Computed values

cubic gallium(III) phosphide, -2% (001) biaxial strain by r2SCAN+D4 => calculated band gap 1.61 eV [experimental value: unstrained GaP (zincblende, F-43m): band gap 2.27 eV (300 K)]
monoclinic tungstic oxide (P2₁/c, No. 14) by revTPSS (remark: doubtful: the cell's symmetry or starting geometry may have kept it from a lower structure) => calculated band gap 1.14 eV [experimental value: band gap 2.8 eV (approximate)]
InGaSeTe (Ima2, No. 46) by r2SCAN meta-GGA => calculated band gap 0.71 eV
ordered Ge₀.₂₅Si₀.₇₅O₂ (C2, No. 5), +0.8% (001) biaxial strain by HSE06@PBE => calculated band gap 6.71 eV
SbGaSe₂Te, ultrathin sheet, under an in-plane biaxial strain of +0.5% by DFT (PBEsol) (remark: doubtful: the gap is so narrow that the bands may be crossed or inverted) => calculated band gap 0.07 eV
KLaHf₂Se₆ (P4/mmm, No. 123) by DFT (PBE) => calculated band gap 0.16 eV
anatase titania, +1.5% (100) biaxial strain by r2SCAN meta-GGA => calculated band gap 2.57 eV [experimental value: unstrained TiO2 (anatase, I41/amd): band gap 3.3 eV (approximate value)]
ordered Mg₀.₅Zn₀.₅O (P3m1, No. 156), +1.5% (0001) biaxial strain by r2SCAN meta-GGA => calculated band gap 2.23 eV [experimental value: Mg0.5Zn0.5O (alloy): band gap 4.5 eV (film)]